Calculated properties

DFT (r2SCAN) gives substitutional Co on the Ni site in Ni3Si (No. 221) a Bader charge of Co of -0.03 e, a magnetic moment of Co of 1.18 μB, a relaxation volume of 0.4 Å³, a shortest Co-Si distance of 2.44 Å and a shortest Co-Ni distance of 2.45 Å.